Task: estimate the HSE06 on r²SCAN geometries result for an In atom (neighbours O at 1.98, 2.26, 2.35, 2.39 and 2.51 Å; H at 1.79 Å; nearest metal Ga at 3.10 Å; 1.79 Å from the defect) at an O vacancy holding two H (charge +2; as one H on metal and a hydroxyl; the missing O was bonded to 3 In and 1 Zn; nearest metals In at 2.0 Å, In at 2.3 Å, In at 2.4 Å, Zn at 2.4 Å and Zn at 3.0 Å) in InGaZnO4 in the amorphous phase (remark: such values missed their lab check, which had only other elements; a learned potential made the glass).
Answer: ¹¹⁵In NQCC (C_Q) -554 MHz and asymmetry parameter η of the electric field gradient tensor 0.28